DFT results

Compound & Symmetry & Case & Functional & Result \\
\hline
2H-ZnS & - & - & DFT (PBEsol) & lowest optical phonon at the zone centre (negative if imaginary) 66.87 cm⁻¹ \\
GaAlNP & P3m1, No. 156 & uniaxial strain ε = +1% along [0001] & PET-OMat-S (machine-learned potential) & lowest optical phonon at the zone centre (negative if imaginary) 125.9 cm⁻¹ \\
Mg2SnO4 & Fd-3m & on the lattice of Mg2GeO4 & DFT (PBEsol) & lowest optical phonon at the zone centre (negative if imaginary) 162.1 cm⁻¹; mean electronic relative permittivity 3.676; long-wavelength refractive index (mean over directions) 1.917; birefringence (extraordinary less ordinary index) 0.000 \\
CuO & P4$_{2}$/mmc, No. 131 & - & DFT (LDA) & lowest optical phonon at the zone centre (negative if imaginary) 179.1 cm⁻¹ \\
AgCoO$_{2}$ & R$\bar{3}$m, No. 166 & uniaxial strain ∥ [0001]: +1.5%, transverse dimensions constant & DFT (PBEsol) & lowest optical phonon at the zone centre (negative if imaginary) 88.50 cm⁻¹ \\
PtNi$_{2}$ & I4/mmm, No. 139 & - & DFT (r2SCAN) & lowest optical phonon at the zone centre (negative if imaginary) 133.7 cm⁻¹ \\
Zn6SSe3Te2 & P3m1 & - & optB88-vdW & lowest optical phonon at the zone centre (negative if imaginary) 26.26 cm⁻¹ \\
Heusler Rh2CuSn & Fm-3m & +2.4% biaxial strain in the (001) plane & DFT (PBE) & lowest optical phonon at the zone centre (negative if imaginary) 141.8 cm⁻¹ \\
Sr$_{3}$CuFe$_{2}$O$_{6}$ & P4/mmm, No. 123 & - & PET-OMat-S (machine-learned potential) & lowest optical phonon at the zone centre (negative if imaginary) 83.01 cm⁻¹ \\
half-Heusler ZrCoSb & F$\bar{4}$3m, No. 216 & - & DFT (PBE) & lowest optical phonon at the zone centre (negative if imaginary) 199.5 cm⁻¹ \\
CsGeI2Br & Pmmm & +1% biaxial strain in the (001) plane & DFT (r2SCAN) & lowest optical phonon at the zone centre (negative if imaginary) -126.5 cm⁻¹ \\
Cs$_{5}$Sr$_{2}$Bi$_{3}$ & I4/mmm, No. 139 & - & PET-OMat-S (machine-learned potential) & lowest optical phonon at the zone centre (negative if imaginary) 20.28 cm⁻¹ \\